Computed values

With r²SCAN+rVV10, we obtain for In3AsP2 in Cc an atomic volume of 26.3 Å3/atom.

Calculations on a neutral O vacancy (next to 1 Cd and 3 Zn) in CdZnO2 in P3m1 (36-atom cell) with DFT (PBE) yield a calculated maximum bandgap in the neighbourhood of the Fermi energy of 0.651 eV and a calculated electronic gap between occupied and empty levels of 0.651 eV.

With DFT (PBEsol), we obtain for α-thorium silicate(110) (10.1 Å thick film) an ionization energy of 7.06 eV.

With PET-OMat-S (machine-learned potential), we obtain for Ge substituting for Al (next to 8 Al, 1 Nb and 3 Ti) in TiNbAl6 in C2/m (1 in 18) an energy of substitution of 0.30 eV.

With r²SCAN+D3(BJ), we obtain for WMoS2Se2 in Cm an atomic volume of 19.3 Å3/atom.

With vdW-DF-C09, we obtain for Rh2O3(II)-type indium oxide(100) (8.0 Å thick film) (remark: doubtful: it includes the strain energy of another functional's geometry) a surface energy σ of 1.44 J/m2.

Calculations on a neutral O interstitial in Pb3STe2 in #139 (supercell size: 30 atoms) with DFT (PBEsol) yield a max. displacement of host atoms of 0.541 Å.

Calculations on the (11-20) surface of B2NP in R3m (4.3 Å film) with DFT (PBE) (remark: doubtful: it includes the strain energy of another functional's geometry) yield a surface energy σ of 0.92 J/m2.